At the HSE06 on r2SCAN+rVV10 geometries level, perovskite SrTiO3 with 1 Hf for Ti in 4 formula units ((111) film at 0% biaxial strain, space group P1) (remark: not checked against measurements; for one orientation of the dopants) shows a calculated bandgap of 3.71 eV.
At the PBEsol ΔSCF on r2SCAN geometries level, an O atom (bonded to 1 W at 2.00 Å and 3 Zr at 2.12 to 2.44 Å; 1.9 Å into the orthorhombic Hf0.5Zr0.5O2 from the electrode's outer plane that the polarization points away from) in a stack of orthorhombic Hf0.5Zr0.5O2 between W(001) electrodes (remark: atoms' shifts narrowly missed their lab check; one small model of the interface; the shift's zero is unsure by a few tenths of an eV) shows an O 1s BE shift (vs. mean line in orthorhombic Hf0.5Zr0.5O2, 3–5.5 Å from the metal) of -0.25 eV, an initial-state part of the O 1s shift (relative to the mean line 3 to 5.5 Å from the metal in the orthorhombic Hf0.5Zr0.5O2) of 0.45 eV and a final-state (screening) part of the O 1s shift (relative to the mean line 3 to 5.5 Å from the metal in the orthorhombic Hf0.5Zr0.5O2) of -0.70 eV.
At the PBEsol on HSE06 geometries level, the B_Ge defect in α-quartz GeO2 (P3_121, no. 152) (charge 0, spin 1/2, about C1 symmetry, nucleus: B with 3 O at 1.37 to 1.38 Å, part of the defect, 2.53 Å from the atom with the most spin) shows an a_iso(¹¹B) of -0.84 MHz, an axial part b of the boron-11 hyperfine tensor (where A∥ = a + 2b) of 1.07 MHz, a ¹¹B nuclear quadrupole coupling eQV_zz/h of 3.01 MHz and an atomic spin population (Voronoi partitioning) of -0.002 electrons.
According to transition-state theory on optB88-vdW//r2SCAN+rVV10, the reaction RuCp2 → C10H9Ru* + H* (by C-H scission; RuCp2 = bis(cyclopentadienyl)ruthenium) at a full inhibitor layer of (dimethylamino)trimethylsilane (bound by SiMe3(NMe2) → SiC5H14N* + ½ H2; 1.9 per nm²) on clean Ru(0001) surface (supercell area 1.57 nm², p_gas = 10 Pa) (remark: not checked against measurements; an unconfirmed saddle; the inhibitors move aside, over an unknown barrier; with estimated vibrations) has a log10 of the rate constant from the adsorbed state in s⁻¹ at 250 °C of 7.6, a log10(k_rev/s⁻¹) at 250 °C of 5.5 and a log10 of the probability of reaction per gas-surface collision at 250 °C of -3.4.
According to DFT-r2SCAN, an O atom (bonded to 2 In and 1 Zn; 2.90 Å from the defect) (the lower in shift of 2 such) at an O vacancy (charge 0; the missing O was bonded to 1 In, 2 Ga and 1 Zn; nearest metals In at 1.2 Å, Ga at 1.7 Å, Ga at 2.3 Å, Zn at 2.6 Å and In at 3.6 Å) in amorphous InGaZnO4 quenched at 270 K/ps (remark: not checked against measurements; a learned potential made the glass; with the core hole its sign may differ) has an initial-state ΔBE(O 1s) vs. the O mean in the defect-free film of -0.33 eV and an initial-state ΔBE(O 1s) vs. the same atom without the defect of 0.14 eV.
At the r2SCAN+rVV10 level, a top Ni atom (originally bonded to 5 F) carrying 1 acac (the surface has 1 F fewer) on NiF2 (110) surface (simulation cell with a 1.20 nm² cross-section parallel to the surface) shows a Bader charge of the Ni atom of 1.48 e, a combined Bader charge of the ligands of -0.63 e, an outward relaxation of the Ni atom of 0.10 Å, a shortest bond length between the Ni atom and the surface of 2.02 Å and a residual coordination number of the Ni atom to the surface of 5.
At the ωB97M-V//ωB97X-D3(BJ) level, the gas-phase dissociation TaCl5(SMe2)⁻ → TaCl4(SMe2) + Cl⁻ (remark: not checked against measurements) shows a dissociation energy at 0 K of 2.42 eV.
At the DFT-r2SCAN level, a nearest-neighbor H_i–V_In pair in InP (lowest-energy configuration for each charge state) shows a lowest diagonal component of the elastic dipole tensor in its principal axes, for charge state -1 and a Fermi level at the valence band edge (positive if it swells the crystal) of -6.7 eV, a middle eigenvalue of the elastic dipole tensor, charge state -1, EF at the valence band maximum (positive for lattice expansion) of -4.1 eV and a largest principal elastic dipole component, q = -1, Fermi level referenced to and set at the VBM (positive sign for lattice dilation) of -2.6 eV.
At the DFT-r2SCAN level, an O atom (neighbours Ga at 1.82 Å (which has 4 O), Ga at 1.90 Å (4 O), In at 2.25 Å (5 O), In at 2.56 Å (7 O); 2.57 Å from the defect) at an O vacancy (charge +2; the missing O was bonded to 2 In and 1 Ga; nearest metals Ga at 2.5 Å, In at 2.5 Å, In at 2.6 Å, Ga at 2.7 Å and In at 3.4 Å) in amorphous In-Ga oxide (In:Ga = 1:1) (remark: not checked against measurements; a learned potential made the glass; without the cell's charged background, about 0.2 eV higher per unit of positive charge; with the core hole its sign may differ) shows an initial-state ΔBE(O 1s) vs. the O mean in the defect-free film of 0.82 eV and an initial-state ΔBE(O 1s) vs. the same atom without the defect of 0.65 eV.
At the HSE06 on r2SCAN geometries level, substitutional Bi solute on the Sb site at a coherent (111) twin boundary in GaSb (F-43m, no. 216) (rotational twin, charge state 0) (remark: not checked against measurements) shows an E_seg at the site nearest the fault plane, negative for binding of -0.009 eV.
At the B2GP-PLYP-D3(BJ)//ωB97X-D3(BJ) level, the gas-phase dissociative electron attachment e⁻ + SiCl3(NMe2) → SiCl2(NMe2) + Cl⁻ (remark: not checked against measurements) shows a thermochemical reaction threshold ΔE(0 K) of 1.15 eV.
At the PBE0-D3(BJ)//ωB97X-D3(BJ) level, the gas-phase ion-pair formation e⁻ + 4-FC6H4NH2 → C6H4F⁺ (SMILES Fc1cc[c]cc1) + NH2⁻ + e⁻ (parent molecule: 4-fluoroaniline) (remark: not checked against measurements) shows a thermochemical reaction threshold ΔE(0 K) of 12.44 eV.
At the HSE06 on r2SCAN geometries level, an excess K atom in a SiC:H dielectric with 42% H (q = +1, cell-to-cell mean) (remark: not checked against measurements; the glass is a bond-switching model) shows a migration barrier over 10 Å from the lowest-energy site of 1.65 eV.
At the HSE06 on r2SCAN geometries level, an O atom (bonded to 3 In; 3.28 Å from the defect) at an O vacancy (charge 0; the missing O was bonded to 2 In, 1 Ga and 1 Zn; nearest metals In at 1.6 Å, In at 2.0 Å, Zn at 2.5 Å, Ga at 2.8 Å and Zn at 3.6 Å) in amorphous In-Ga-Zn oxide (In:Ga:Zn = 5:1:3) (remark: such values missed their lab check; a learned potential made the glass) shows a ¹⁷O NMR quadrupolar coupling parameter C_Q of 4.92 MHz.
According to DFT-r2SCAN, HfO2:Mg (Pca2₁, 3.12% cation-site substitution, 1.56% of O sites vacant for charge balance) (Hf31MgO63 SQS (one configuration), (001) film, in-plane strain +2% biaxial, single domain, long axis labelled 1, polarization axis labelled 3 with its sense taken from the fluorite parent) (remark: not checked against measurements) has an effective piezoelectric coefficient d33,f of a clamped film along the film normal of -5.51 pm/V.
According to DFT-r2SCAN, P42/nmc tetragonal HfO2, Ca on 6.25% of cation sites, compensating O vacancies on 3.12% of O sites (epitaxially strained to the (001) plane of the polar phase at 0% biaxial strain, in its own lowest-energy orientation, single Hf30Ca2O62 SQS) (remark: not checked against measurements; the tetragonal cell is distorted, and is tetragonal only on average) has a smallest of the three pseudocubic lattice parameters of 5.034 Å, an intermediate pseudocubic lattice parameter of 5.092 Å and a longest pseudocubic lattice parameter of 5.257 Å.
According to DD-RSH-CAM, the B_i defect in zinc-blende GeSi (F-43m, no. 216) (remark: this charge state isn't settled) has a distance between B and its nearest neighbor Si in the -1 charge state of 1.98 Å.
At the CCSD(T)//ωB97X-D3(BJ) level, the gas-phase dissociative ionization e⁻ + Mg(NH2)(NEtMe) → Mg(NEtMe)⁺ (rearranged) + NH2 + 2 e⁻ (remark: not checked against measurements) shows a thermochemical reaction threshold ΔE(0 K) of 10.25 eV.
At the r2SCAN+rVV10 level, the reaction SiH3(NiPr2) → SiH3* + NiPr2* (SiH3(NiPr2) = (diisopropylamino)silane) on clean Mo(110) surface (cell footprint 1.12 nm²) (remark: not checked against measurements) shows a reaction energy to the adsorbed products, relative to the separated reactants of -3.34 eV.
According to ωB97M-V//ωB97X-D3(BJ), gaseous SiCl2(AsH3) (name: (arsine)dichlorosilicon) has an energy change of the cation on relaxation from the neutral geometry of -0.73 eV.
At the HSE06 on r2SCAN geometries level, an In atom (neighbours O at 2.09, 2.18, 2.22, 2.22, 2.22 and 2.41 Å; nearest metal Ga at 3.26 Å; 6.27 Å from the defect) at an O vacancy holding one H (charge 0; as H on metal; the missing O was bonded to 1 In, 1 Ga and 1 Zn; nearest metals Zn at 1.9 Å, Ga at 1.9 Å, In at 2.2 Å, Ga at 3.3 Å and Ga at 3.8 Å) in amorphous In-Ga-Zn oxide (In:Ga:Zn = 3:2:1) (remark: not checked against measurements; a learned potential made the glass; this method's Ga and In couplings were 30 to 70% too small in two measured radicals; the isotropic part lacks core polarization; this form is never the stable one in HSE06) shows an isotropic part of the ¹¹⁵In hyperfine tensor of 96.0 MHz, a ¹¹⁵In A-tensor principal value (smallest by absolute value) of 92.0 MHz, a second-strongest principal hyperfine coupling to the indium-115 nucleus of 93.0 MHz and a largest-magnitude principal value of the ¹¹⁵In hyperfine tensor of 102 MHz.
At the DFT-r2SCAN level, C on O's site next to Mg on Hf's site in HfO2 (Pca21) (in its lowest form at each charge) (remark: not checked against measurements) shows a lowest diagonal component of the elastic dipole tensor in its principal axes, for charge state +4 and a Fermi level at the valence band edge (positive if it swells the crystal) of -2.4 eV, a middle eigenvalue of the elastic dipole tensor, charge state +4, EF at the valence band maximum (positive for lattice expansion) of 8.6 eV and a largest principal elastic dipole component, q = +4, Fermi level referenced to and set at the VBM (positive sign for lattice dilation) of 20.4 eV.
According to RPBE on r2SCAN+rVV10 geometries, one Pd atom on free-standing graphene with a six-atom hole (one ring) whose 6 rim atoms each carry one F (remark: the same calculation in r2SCAN+rVV10 missed its lab check) has a binding energy at the global-minimum site with respect to the free atom, positive if bound of 0.86 eV, a ΔETS for atom permeation, referenced to the gas-phase atom of 1.00 eV, an energy relative to an adatom on the pristine sheet at its deepest site of -0.20 eV and an energy at the top of the pass-through path measured from the adatom state on the pristine monolayer of 1.65 eV.
According to B3LYP-D4/C-PCM with no outer waters, aqueous CH4O3S (singlet, protonated at sulfuryl O; ligand, in any protonation state: methanesulfonate) has a largest harmonic vibrational wave number ν̃ of 3669 cm⁻¹.
At the rev-vdW-DF2//r2SCAN+rVV10 level, tetrakis(ethylmethylamido)hafnium adsorbed on a full inhibitor layer of 3-hexyne (bound by hexyne → C6H9* + ½ H2; 2.7 per nm²) on clean Cu(111) surface (cell footprint 1.48 nm²) (remark: not checked against measurements) shows a molecular adsorption energy, E(surface + molecule) − E(surface) − E(molecule) of -0.67 eV.
According to ωB97X-D3(BJ), gaseous MgH(tBu)⁻ (doublet, anion of: (tert-butyl)hydridomagnesium) has a ZPE of 3.350 eV.
At the HSE06 on r2SCAN geometries level, interstitial K in amorphous Y2O3 (electron chemical potential at midgap) (remark: not checked against measurements; a learned potential made the glass) shows a most stable charge state of 1 e.
According to harmonic transition-state theory on rev-vdW-DF2, the reaction PFO* → PO* + F* on Rh(111) (remark: this method missed its lab check on barriers) has a 200 °C forward rate constant, log10(k/s⁻¹) of 4.3, a 300 °C forward rate constant, log10(k/s⁻¹) of 5.9, a 400 °C forward rate constant, log10(k/s⁻¹) of 7.0 and a log10 of the backward rate constant in site⁻¹ s⁻¹ at 300 °C and unit coverages of 8.4.
At the ωB97M-V//ωB97X-D3(BJ) level, gaseous Hf(NH2)3⁻ (anion of: triamidohafnium) shows a spin multiplicity of the lowest electronic state of 1.
At the PBE0-D3(BJ)//ωB97X-D3(BJ) level, the gas-phase dissociative ionization e⁻ + Rh(acac)3 → Rh(acac)2 + acac⁺ (rearranged) + 2 e⁻ (acac: acetylacetonato) (remark: not checked against measurements) shows a thermochemical reaction threshold ΔE(0 K) of 11.22 eV.
At the DFT-r2SCAN level, a Ga atom (bonded to 4 O; 3.19 Å from the defect) at an O vacancy (charge +2; the missing O was bonded to 1 Ga and 3 Zn; nearest metals Zn at 1.8 Å, Zn at 2.3 Å, Zn at 2.3 Å, Ga at 2.3 Å and Ga at 3.2 Å) in In-Ga-Zn oxide (amorphous, 1:1:4 metal atomic ratio) (remark: not checked against measurements; a learned potential made the glass; includes a lasting rearrangement of the glass; without the cell's charged background, about 0.2 eV higher per unit of positive charge; with the core hole its sign may differ) shows an initial-state ΔBE(Ga 1s) vs. the Ga mean in the defect-free film of -0.28 eV and an initial-state ΔBE(Ga 1s) vs. the same atom without the defect of -0.34 eV.
According to RPBE//r2SCAN+rVV10, the reaction EtSH → SEt* + H* (by S-H scission, with the H going to the surface's N; EtSH = ethanethiol) on clean TiN(100) surface (cell footprint 1.16 nm²) (remark: not checked against measurements) has a reaction energy to the adsorbed products, relative to the separated reactants of 0.13 eV.